DFT results

Within r2SCAN, tetragonal CoRh2Pt (P4/mmm, no. 123) is found to have an optical dielectric constant (real part, 633 nm) of -24 and an ε″(633 nm) of 31.

orthorhombic silver gallium selenide (AgGaSe2) (Pmn21, no. 31) was studied in r2SCAN+rVV10, where its optical dielectric constant (real part, 633 nm) equals 10 and its ε″(633 nm) equals 4.4.